Within r²SCAN, an O atom (bonded to 1 Ga and 3 Zn at 1.85 to 2.13 Å) in amorphous-phase InGaZnO<sub>4</sub> (defect-free, quenched sample 6) (remark: such values missed their lab check; a learned potential made the glass) is found to have a nuclear quadrupole coupling constant C_Q of ¹⁷O of -2.71 MHz and a η<sub>Q</sub> of 0.35.